We ran r2SCAN on HSE06 geometries on Ti on the In site complexed with Zn on the In site in cubic In<sub>2</sub>O<sub>3</sub> (charge +1, spin 1/2, on the In site with 6 O at a mean 2.19 Å and the In site with 6 O at a mean 2.19 Å, about C1 symmetry, nucleus: In with 6 O at 2.15 to 2.26 Å, 2.26 Å from the atom with the most spin) (remark: a lower, rearranged state exists; the isotropic part lacks core polarization) and found that its isotropic part of the ¹¹⁵In hyperfine interaction is -59.8 MHz and its ¹¹⁵In anisotropic HF coupling A<sub>aniso</sub> (A∥ = A<sub>iso</sub> + 2A_aniso) is -1.93 MHz. We ran r2SCAN on HSE06 geometries on a vacancy of In next to interstitial H in zinc-blende InP (F-43m) (charge -1, spin 1/2, about Cs symmetry, nucleus: In with 4 P at 2.55 to 2.57 Å, 2.56 Å from the atom with the most spin) (remark: the isotropic part lacks core polarization; in a test radical the isotropic part was over 25% off the all-electron value) and found that its isotropic part of the ¹¹⁵In hyperfine interaction is -88.4 MHz and its ¹¹⁵In anisotropic HF coupling A<sub>aniso</sub> (A∥ = A<sub>iso</sub> + 2A_aniso) is -1.57 MHz.